HfSiO4 (I41/amd), Vac_Hf–Si_Hf, charge 0, spin 1, about C1 symmetry, nucleus: Hf with 8 O at 1.98 to 2.38 Å, 3.98 Å from the atom with the most spin; PBEsol on HSE06 geometries (remark: the isotropic part lacks core polarization); isotropic ¹⁷⁷Hf hyperfine coupling a -6.38 MHz; axial ¹⁷⁷Hf hyperfine coupling b (A∥ = a + 2b) -0.24 MHz
GaAs, Pt_i center, charge state q = 0; HSE06 (partly with r²SCAN force constants) + T-matrix and Boltzmann transport (remark: the same calculation in r2SCAN missed its lab check; rough, as an atom is too loosely held to be harmonic); lattice thermal conductivity at 300 K (1e17 defects/cm³) 45.9 W/(m K); lattice thermal conductivity at 300 K (1e18 defects/cm³) 44.1 W/(m K); lattice thermal conductivity at 300 K (1e19 defects/cm³) 36.4 W/(m K); lattice thermal conductivity at 300 K (1e20 defects/cm³) 18.0 W/(m K); lattice thermal conductivity at 300 K (1e21 defects/cm³) 5.40 W/(m K)
a-In–Ga–Zn–O with cation ratio In:Ga:Zn = 3:2:1, O atom (bonded to 1 In and 2 Ga at 1.79 to 2.04 Å), quenched structure 7, no defects; r²SCAN with semicore states (remark: such values missed their lab check; a learned potential made the glass); quadrupole coupling C_Q of ¹⁷O 6.07 MHz
ordered Hf0.5Zr0.5O2 (Pc), Y_Hf center, polar orthorhombic phase, Hf and Zr in alternate (001) planes, charge +1, spin 1, about C1 symmetry, nucleus: O with 2 Hf at 2.14 to 2.20 Å, 1 Zr at 2.32 Å and 1 O at 2.36 Å, with the most spin; DD-PBE0 on HSE06 geometries (remark: a lower, rearranged state exists; the defect's images may have set the spin's place); isotropic ¹⁷O hyperfine coupling a -24.5 MHz; axial ¹⁷O hyperfine coupling b (A∥ = a + 2b) -47.8 MHz; quadrupole coupling eQVzz/h of ¹⁷O -9.57 MHz; net spin on the atom (in its Voronoi cell) 0.620 electrons
isolated Pd atom adsorbed at the B-type ledge of Ag(111) (triangular microfacet geometry); PBEsol (remark: the same calculation in r2SCAN+rVV10 missed its lab check on metal adatoms); adsorption energy at the step's foot, from the free atom (negative if bound) -3.810 eV
NbSi2 (P6222), migration of the Ni interstitial; RPBE on r²SCAN geometries (remark: not checked against measurements); migration barrier (along [100]) 2.02 eV; migration barrier (in all three dimensions) 2.28 eV; solution energy at the highest saddle (against bulk Ni) 2.98 eV
MgO, Sc_Mg–F_O, charge 0, spin 1, about Cs symmetry, nucleus: F with 3 Mg at 1.95 to 1.98 Å and 1 Sc at 2.34 Å, part of the defect, 2.34 Å from the atom with the most spin; HSE06 (remark: the ground state is unsure; in a test radical the isotropic part was over 25% off the all-electron value); principal ¹⁹F hyperfine value (smallest in size) 619 MHz; principal ¹⁹F hyperfine value (middle in size) 670 MHz; principal ¹⁹F hyperfine value (largest in size) 735 MHz; core-polarization part of the isotropic ¹⁹F hyperfine coupling -23.3 MHz
amorphous In2O3, O atom (neighbours In at 2.10 Å (which has 5 O), In at 2.15 Å (5 O), In at 2.17 Å (6 O), In at 2.18 Å (6 O)), defect-free, quenched sample 6; LAK ΔSCF on r²SCAN geometries (remark: not checked against measurements; a learned potential made the glass); core-level O 1s binding-energy shift (relative to its element's mean in the defect-free film) 0.35 eV
the first transition state in the aqueous cleavage of the Si-N bond of Si(OSi(OH)3)(OH)2-NHSiH3 (a cluster model of nitride with silica on it) by two HF, 3 further explicit waters, etchant at 1 mol/L, its parts already together, associative path; at this point: Si-F forms and H transfer; ωB97M-V/SMD//B3LYP-D4; Si-N Wiberg bond order (bond to the leaving group) 0.55; intrinsic atomic orbital charge on the central Si 1.90 e; intrinsic atomic orbital charge on the leaving N -0.97 e; Si-F Wiberg bond order (forming bond) 0.16
reaction AlI3* → AlI2* + I* on Al-terminated θ-CuAl2(001) precovered with 2.2 acac per nm², 1.83 nm² cell, acac: acetylacetonate; r²SCAN+rVV10//rev-vdW-DF2 (remark: the same calculation in rev-vdW-DF2 missed its lab check on clean surfaces' barriers; the layer rearranges into a higher form than its reference, and a lower one may exist; the layer has a lower arrangement that the search missed; the surface itself rearranges); activation barrier from the adsorbed reactant 0.25 eV
individual Au atom on the (110) surface of V; PBEsol (remark: the same calculation in r2SCAN+rVV10 missed its lab check on metal adatoms); adsorption energy from the free atom (negative if bound) -4.476 eV
Ni2Al3 (P-3m1), Zr diffusion by exchange with a vacancy, substitutional on the Al site, paired with V_Al; PBEsol on r²SCAN geometries (remark: the same calculation in r2SCAN missed its lab check; an upper bound); activation energy of diffusion at a fixed vacancy concentration 0.41 eV